Relaxed structures from a DFT study of these cases:
- solid Fe(C11H18NS)(C5H5); molecular crystal, an ordered model of a disordered crystal
- gaseous Fe(C11H18NS)(C5H5); an ordered model of a disordered crystal

They can include metastable forms, forms that only their symmetry keeps from distorting, and reference structures, such as a clean host or a free molecule. Many lattices were held, and may come from another functional.

The crystal (Fe(C11H18NS)(C5H5)), relaxed in rev-vdW-DF2 with the lattice free:
{"group": "P2_1/c", "cell": {"a": 16.378, "b": 7.698, "c": 11.945, "beta": 96.86}, "sites": [["C", "4e", 0.0129, 0.6995, 0.4229], ["C", "4e", 0.0248, 0.7224, 0.8172], ["C", "4e", 0.0699, 0.722, 0.0087], ["C", "4e", 0.0887, 0.5949, 0.8374], ["C", "4e", 0.1166, 0.595, 0.9559], ["C", "4e", 0.152, 0.096, 0.8841], ["C", "4e", 0.1565, 0.021, 0.7753], ["C", "4e", 0.2118, 0.0104, 0.9639], ["C", "4e", 0.2191, 0.6104, 0.2869], ["C", "4e", 0.2538, 0.6185, 0.4031], ["C", "4e", 0.3187, 0.16, 0.5673], ["C", "4e", 0.3228, 0.731, 0.4537], ["C", "4e", 0.3259, 0.165, 0.1266], ["C", "4e", 0.3521, 0.1843, 0.2529], ["C", "4e", 0.4266, 0.6463, 0.3358], ["C", "4e", 0.467, 0.7342, 0.5264], ["Fe", "4e", 0.1311, 0.665, 0.3878], ["H", "4e", 0.0077, 0.242, 0.2643], ["H", "4e", 0.0314, 0.0978, 0.0648], ["H", "4e", 0.0781, 0.7449, 0.598], ["H", "4e", 0.1103, 0.198, 0.9053], ["H", "4e", 0.1139, 0.5161, 0.7739], ["H", "4e", 0.1178, 0.0553, 0.6979], ["H", "4e", 0.1657, 0.5144, 0.9979], ["H", "4e", 0.2351, 0.697, 0.2204], ["H", "4e", 0.2773, 0.0736, 0.6078], ["H", "4e", 0.2952, 0.1735, 0.4775], ["H", "4e", 0.3064, 0.2397, 0.793], ["H", "4e", 0.3154, 0.7466, 0.0433], ["H", "4e", 0.32, 0.6401, 0.9111], ["H", "4e", 0.3598, 0.0572, 0.2952], ["H", "4e", 0.3694, 0.0812, 0.0875], ["H", "4e", 0.3794, 0.5792, 0.2783], ["H", "4e", 0.3797, 0.0971, 0.5726], ["H", "4e", 0.4112, 0.2458, 0.7673], ["H", "4e", 0.4341, 0.7193, 0.8029], ["H", "4e", 0.4496, 0.7324, 0.6127], ["H", "4e", 0.4741, 0.1651, 0.9739], ["H", "4e", 0.4762, 0.6276, 0.0026], ["H", "4e", 0.4854, 0.5774, 0.3348], ["N", "4e", 0.4036, 0.6483, 0.4498], ["S", "4e", 0.2273, 0.0454, 0.1104]]}

A free molecule (16 C, 1 Fe, 23 H, 1 N and 1 S atoms), relaxed in rev-vdW-DF2:
42
pbc="F F F"
H -0.74 3.461 2.046
H -1.779 2.146 2.687
H -1.564 2.352 0.917
H 1.17 2.739 3.271
H 1.784 1.072 3.079
H 0.286 1.372 4.023
H 1.67 3.434 -2.063
H 1.872 2.001 -3.114
H 0.367 2.225 -2.182
H 3.871 2.809 -0.86
H 4.06 1.347 -1.859
H 4.028 1.213 -0.079
H -0.939 -0.229 2.415
H 0.708 -0.435 1.736
H 1.635 1.944 -0.036
H -2.827 -3.333 1.086
H -3.025 -3.72 -1.591
H -0.196 -3.086 1.703
H -0.517 -3.71 -2.626
H 1.227 -3.308 -0.591
H -3.209 -0.53 -2.045
H -0.683 -0.548 -3.069
H -3.017 -0.145 0.632
S 1.721 -0.21 -1.067
N 0.122 1.555 1.89
C -1.05 2.418 1.886
C 0.873 1.689 3.129
C 1.459 2.355 -2.155
C 3.598 1.745 -0.941
C -0.223 0.149 1.643
C 2.08 1.602 -0.986
C -1.997 -3.404 0.386
C -2.101 -3.609 -1.028
C -0.606 -3.274 0.713
C -0.776 -3.606 -1.575
C 0.147 -3.4 -0.499
C -2.287 -0.383 -1.486
C -0.963 -0.395 -2.028
C -2.186 -0.18 -0.071
C -0.032 -0.204 -0.944
C -0.798 -0.074 0.28
Fe -1.163 -1.846 -0.625
